Calculated properties

DFT-r2SCAN gives YPdAl (Pnma, No. 62) (c > a > b) a lattice constant a of 6.934 Å, a unit-cell parameter b of 4.444 Å and a c of 7.716 Å. optB88-vdW//rev-vdW-DF2 predicts that the reaction MoF* + H* → Mo* + HF* on Mo/Si-terminated tetragonal MoSi2(110) (remark: the same calculation in rev-vdW-DF2 missed its lab check; the saddle is only one stage's, and another may be higher; DFT didn't follow the whole path) has an activation barrier with respect to the separately adsorbed reactants of 1.87 eV. DFT-HSE06 gives a molybdenum-for-hafnium substitution in baddeleyite-type hafnium oxide (ground-state configuration in each charge state) (remark: the supercell may bias an open shell's anisotropy; not checked against measurements) a formation energy change ΔE_form of the defect in charge state 0 for a -1.5% hydrostatic change in cell volume of -58 meV, a formation energy change ΔE_form of the defect in charge state 0 for a +1.5% hydrostatic change in cell volume of 63 meV, an E_form(ε_biax = -2%) − E_form(ε_biax = 0), (001) plane, q = 0 of -107 meV, an E_form(ε_biax = +2%) − E_form(ε_biax = 0), (001) plane, q = 0 of 74 meV, a formation energy change ΔE_form of the defect in charge state 0 (uniaxial stress ∥ [100], -1% strain) of -9 meV and a formation energy change ΔE_form of the defect in charge state 0 (uniaxial stress ∥ [100], +1% strain) of 10 meV. LAK + Boltzmann transport with a constant mean free path predicts that LiPdGa2 (Fm-3m, No. 225) (r2SCAN-optimized geometry) (remark: not checked against measurements) has an orbital magnetoresistance with the field perpendicular to the current (three-axis average, field × mean free path = 100 T nm) of 0.62 %, an orbital magnetoresistance with the field perpendicular to the current (three-axis average, field × mean free path = 1000 T nm) of 19 %, a longitudinal orbital MR (three-axis average, field × mean free path = 100 T nm) of 0.47 % and a longitudinal orbital MR (three-axis average, field × mean free path = 1000 T nm) of 17 %. PBE0-D3(BJ)//ωB97X-D3(BJ) predicts that the entrance-channel complex of the gas-phase IrF6 + BH3 → IrHF5 + BH2F exchange reaction (on the quartet potential energy surface) (remark: not checked against measurements; strong spin-orbit coupling is left out) has a ΔH_298 with respect to the isolated reactants of -81.8 kJ/mol. CCSD(T)//ωB97X-D3(BJ) gives the gas-phase dissociative electron attachment e⁻ + SiH3CH2SiH2Me → SiH2Me + CH2SiH3⁻ (parent molecule: 1,3-disilabutane) (remark: not checked against measurements) a thermochemical threshold at 0 K of 2.77 eV. HSE06+rVV10 on r²SCAN+rVV10 geometries predicts that isolated Hf atom on defective free-standing ML GaS (one V_S, upper face) (adsorbed from above, 63-atom sheet supercell) has a HOMO level, with the atom-side vacuum level as zero of -5.43 eV and a LUMO energy relative to the vacuum level on the atom's side of -3.70 eV. LC-ωPBE-D3(BJ)/SMD//B3LYP-D4 gives the aqueous cleavage of the Si-Sn bond of SiF3-SnH3 (a cluster model of SiGeSn) by HF2⁻ (3 further explicit waters, etchant at 1 mol/L, associative path) (remark: this method missed its lab check; the change with temperature is unreliable; rough, as its top isn't a saddle) a log10 of the Eyring rate constant per bond (s⁻¹) at 80 °C and 1 M etchant of 7.5. transition-state theory on r²SCAN+rVV10 gives the reaction Ru(tmm)(CO)3 → Ru(tmm)(CO)2* + CO (Ru(tmm)(CO)3 = tricarbonyl(trimethylenemethane)ruthenium) at a full inhibitor layer of butylphosphonic acid (bound by BuPO3H2 + OH* → PC4H10O3* + H2O; 3.4 per nm²), less one molecule per cell, on a-TiO2 (4.1 OH/nm²) (1.46 nm² supercell, gas pressure 10 Pa) (remark: not checked against measurements; a lower path may exist; no saddle was found; one patch of a glass that a learned potential made; the products lie above the transition state; the reference layer relaxed to a lower form; with estimated vibrations) a base-10 logarithm of the per-site net rate in s⁻¹ at 150 °C, assuming no competing reactions of -24.6, a base-10 logarithm of the per-site net rate in s⁻¹ at 250 °C, assuming no competing reactions of -20.0 and a base-10 logarithm of the per-site net rate in s⁻¹ at 350 °C, assuming no competing reactions of -16.8. ωB97X-D3(BJ) gives gaseous Ir(MeCp)(chd) (name: (1,3-cyclohexadiene)(methylcyclopentadienyl)iridium) a charge on the Ir atom from Hirshfeld population analysis (HPA) of 0.15 e, a total Hirshfeld charge of the CH₃C₅H₄ fragment of -0.01 e and a Hirshfeld charge on the 1,3-cyclohexadiene ligand of -0.14 e. DFT-PBEsol gives LaNiGa2 (Cmmm, No. 65) (geometry optimized at the r²SCAN level, axis convention a < c < b) a ballistic conductance per unit area across the (111) plane of 0.674 ×10¹⁵ S/m². optB88-vdW//rev-vdW-DF2 gives CH3NHCH on W(110) (remark: the same calculation in rev-vdW-DF2 missed its lab check) a formation energy referenced to gas-phase CH4, NH3 and H2 of 0.83 eV. RPBE-D3//r²SCAN+rVV10 gives SiH3(NiPr2) adsorbed on amorphous SiO2 with 4.1 OH per nm² (coverage 0.69 per nm², reacted: split into SiC6H16N (on O) and H (on Si), 1 Si-H bond opened) (remark: the same calculation in r2SCAN+rVV10 missed its lab check; one small patch, and a learned potential made the glass; the surface is metastable, as it has a lower form; other products may be lower) an E_ads for reactive adsorption from the gas phase (negative if exothermic) of -1.72 eV. PBE0-D3(BJ)//ωB97X-D3(BJ) gives the post-reaction complex of the ligand exchange Ga(CH3)3 + Al(C2H5)3 → Ga(C2H5)(CH3)2 + Al(C2H5)2(CH3) in the gas phase (in the singlet electronic state) (remark: not checked against measurements) a ΔH_298 with respect to the isolated reactants of -72.9 kJ/mol. PBE0-D3(BJ) on a saddle from the learned potential OrbMol-v2 predicts that the gas-phase oxidative addition Ni(CO)3 + H2O → NiH(OH)(CO)3 (remark: not checked against measurements; DFT didn't confirm this saddle) has a saddle-point electronic energy on the singlet PES relative to the reactant asymptote of 191.5 kJ/mol. DFT-r2SCAN predicts that V_O in a-In-Zn-O (In:Zn = 1:1) (structure 3, 162 atoms per cell, E_F = E_C, μ = ½E(O2)) (remark: a learned potential made the glass; not checked against measurements) has a formation plus migration energy for long-range diffusion, from the lowest-energy site, charge state +2 of 2.07 eV. rev-vdW-DF2 predicts that the reaction Mo(CH2CHCH2)* → Mo(CH2CCH2)* + H* on Mo(111) has a C-H separation at the saddle point for the dissociating bond of 1.85 Å, a magnitude of the TS imaginary frequency with the slab atoms held fixed of 334 cm⁻¹, a Bader charge on the adsorbate in the transition state (net) of -0.90 e and a ZPE correction to the forward barrier of -0.15 eV. DFT-PBEsol gives wurtzite AlN alloyed with In at 16.7% of the cation sites ((0001) film, 0% biaxial strain, one Al40In8N48 SQS, lowest-barrier unconstrained switching path found, 48 f.u.) (remark: not checked against measurements) a polarisation switching barrier of 99.5 meV per formula unit. HISS predicts that amorphous In2O3 with one O atom replaced by F (in place of an O atom that was bonded to four In atoms at 2.12, 2.12, 2.18 and 2.25 Å) (remark: a learned potential made the glass; not checked against measurements; one site in one model) has a V_O filling energy per ½F2 (charge 0 vacant, +1 occupied, ε_F at the CBM, negative if energy is released) of -5.20 eV and a V_O filling energy per ½F2 (charge +2 vacant, +1 occupied, ε_F at the CBM, negative if energy is released) of -5.01 eV. harmonic transition-state theory on RPBE//rev-vdW-DF2 predicts that CH3OH(ads) → CH3O(ads) + H(ads) on RhAl(110) with mixed Al/Rh termination has a log₁₀ of the forward rate constant k_f (s⁻¹) at 200 °C of 8.1, a log₁₀ of the forward rate constant k_f (s⁻¹) at 300 °C of 8.9, a log₁₀ of the forward rate constant k_f (s⁻¹) at 400 °C of 9.5, a log10 of the reverse rate constant in s⁻¹ at 300 °C, per site at unit coverages of 4.7 and a log10 of the probability of reaction per surface impingement from the gas at 300 °C of -6.0. ωB97M-V/SMD//B3LYP-D4 with no outer waters gives the aqueous [Cu(HSO4)(H2O)5]⁺ ion (octahedral, doublet, ligand bound by 1 sulfuryl O, protonated at sulfuryl O; ligand, in any protonation state: sulfate) a Wiberg bond order from Cu to the ligand's sulfuryl O of 0.20, a minimum copper–water Wiberg bond index of 0.05 and a maximum Cu–OH₂ Wiberg bond index of 0.20. DFT-r2SCAN gives H interstitial in amorphous In-Ga-Zn-O (In:Ga:Zn = 1:3:6) (charge: +1, geometry: hydroxyl, O–Ga: 1.86 Å, O–Zn: 1.92 Å, H to next O: 1.65 Å) (remark: a learned potential made the glass; this method's wavenumbers just missed their lab check) a calculated harmonic O-H stretch frequency of 2924 cm⁻¹, an oxygen–hydrogen bond length of 1.005 Å and a Bader atomic charge of H of 0.63 e. DFT-r2SCAN gives a Zn atom (bonded to 3 O; to 4 O without the defect; 3.78 Å from the defect) at an O vacancy holding one H (charge -1; as H on metal; the missing O was bonded to 2 In and 2 Zn; nearest metals Zn at 2.0 Å, In at 2.1 Å, In at 2.3 Å, Zn at 2.4 Å and Ga at 2.7 Å) in amorphous oxide with a metal composition of In:Ga:Zn = 2:1:2 (remark: such values missed their lab check; a learned potential made the glass; it may ionize in a larger cell; metals trap two of the electrons, and in HSE06 such forms are almost never as stable as charge +1) a ⁶⁷Zn NMR quadrupolar coupling parameter C_Q of -15.5 MHz and an asymmetry parameter η of the electric field gradient tensor of 0.16. PBE0-D3(BJ)/SMD//B3LYP-D4 predicts that the aqueous cleavage of the Si-O bond of Si(NH2)(OH)2-OSiH3 (a cluster model of silicon oxynitride) by HF with H3O⁺ (3 further explicit waters, etchant at 1 mol/L, its parts already together, associative path) (remark: this method missed its lab check; the change with temperature is unreliable; probably overstates the barrier, as another protonated group would leave first) has a common logarithm of the transition-state theory (TST) rate per bond per second with 1 molar pre-associated etchant at 80 °C of 5.6. DFT-r2SCAN predicts that an O atom (bonded to 1 In and 2 Ga; 1.50 Å from the defect) at interstitial H (charge +1; as a hydroxyl; nearest metals Ga at 2.4 Å, Ga at 2.5 Å, In at 2.5 Å, In at 2.6 Å and Ga at 3.1 Å) in non-crystalline In-Ga oxide of metal composition In:Ga = 1:1 (remark: such values missed their lab check; a learned potential made the glass) has an electric quadrupole coupling constant C_Q of the O-17 nucleus of 3.18 MHz and an asymmetry parameter η of the electric field gradient tensor of 0.52. DFT-r2SCAN predicts that a substitutional fluorine atom in silver (Ag) (Fm-3m, No. 225) (remark: not checked against measurements) has a formation energy relative to the most stable F site of 0.00 eV. ωB97M-V//ωB97X-D3(BJ) gives gaseous SnFCl2 (name: dichlorofluorotin) a ΔE_relax (cation, neutral geometry → cation geometry) of -1.01 eV and an anion relaxation energy (E_relaxed − E_neutral geometry) of -0.74 eV. rev-vdW-DF2 gives SiCl3F adsorbed on Si-terminated Mo3Si(110) an adsorption-induced change in zero-point energy of 0.02 eV, a net atoms-in-molecules (AIM) charge of the adsorbate of -0.05 e, a work function change upon adsorption at one adsorbate per 1.35 nm² of -0.02 eV and a harmonic ν_max of the adsorbate of 899 cm⁻¹. PBE0-D3(BJ)/SMD//B3LYP-D4 with 12 explicit outer waters gives the aqueous equilibrium [Ti(OH)4(H2O)2] + C4H6O4 ⇌ [Ti(C4H5O4)(OH)3(H2O)] + 2 H2O (ligand, in any protonation state: succinate) (remark: not checked against measurements, and ωB97M-V/SMD's mean absolute error on binding constants is 1.8 log units) a log K at 25 °C of 6.5. HSE06 on r²SCAN geometries gives an O atom (bonded to 3 In and 1 Zn; 3.54 Å from the defect) at an O vacancy holding one H (charge -1; as H on metal; the missing O was bonded to 2 In and 1 Ga; nearest metals Ga at 1.7 Å, In at 1.8 Å, In at 2.2 Å, Ga at 3.3 Å and Zn at 3.5 Å) in a-InGaZnO4 (cooling rate 3 K/ps) (remark: such values missed their lab check; a learned potential made the glass; it may ionize in a larger cell; metals trap two of the electrons, and in HSE06 such forms are almost never as stable as charge +1) an electric quadrupole coupling constant C_Q of the O-17 nucleus of -2.67 MHz. r²SCAN+rVV10 gives SF6 adsorbed on the clean Pt(111) surface (not dissociated, surface concentration 0.94E14 cm-2) a net QTAIM charge of the adsorbate of -0.04 e and an adsorbate-induced work-function shift, Δφ of -0.13 eV. B3LYP-D4/C-PCM gives the second intermediate in the aqueous cleavage of the Si-O bond of SiF3-OGe(OH)3 (a cluster model of SiGe's oxide) by HF with H3O⁺ (3 further explicit waters, etchant at 1 mol/L, its parts already together, associative path; at this point: adduct) a Si–O_LG distance (LG: leaving group) of 1.783 Å.